Calculated properties

According to r2SCAN+rVV10, H-terminated 4H-SiC(000-1) (one H per top C atom) after adsorption of 6.1 HCl per nm² (periodic surface cell, 0.98 nm² in area) (remark: a rebuilt layer, which a real surface needn't reach; on the hexagonally stacked one of this polytype's two terraces) has a number of cleaved back bonds in the supercell of 6.
At the r2SCAN+rVV10 level, Ge(111)-H surface with 6.4 nm⁻² of additional adsorbed H on top of one H per top Ge atom (periodic surface cell, 1.25 nm² in area) (remark: a rebuilt layer, which a real surface needn't reach) shows a number of cleaved back bonds in the supercell of 5.
According to r2SCAN+rVV10, GaN(10-10), with one OH on each top Ga and one H on each top N, after replacing 1.0 OH per nm² by F (0.99 nm² cell) has a number of cleaved back bonds in the supercell of 0.
At the r2SCAN+rVV10 level, the siloxane-bridged (0001) surface of α-quartz SiO2, initially bare, after substitution of 2 Cl for each of 0.7 O atoms per nm² (periodic surface cell, 1.44 nm² in area) (remark: a rebuilt layer, which a real surface needn't reach) shows a number of cleaved back bonds in the supercell of 1.